DFT results

Q: What does r2SCAN give for Ir2B3 [P63/mmc]?
A: The formation energy per atom is -0.1 eV atom⁻¹.